1. NiAl (space group #221), C atoms randomly occupying interstitial sites, c = 11.8/100 per lattice site, initialized at the position found in a DFT site search: r2SCAN on PBEsol geometries (remark: the interstitials may not be on their most stable site; many interstitials left their starting site; many defects may have changed form on relaxing; a cell changed shape, which a film might not allow; not fully relaxed) change in energy per interstitial (if begun instead on the site that a learned potential chose) 0.00 eV